Computed values

(110) tetragonal Ti2WNi surface [P4/mmm, no. 123], film thickness 4.4 Å by TM -> work function 4.40 eV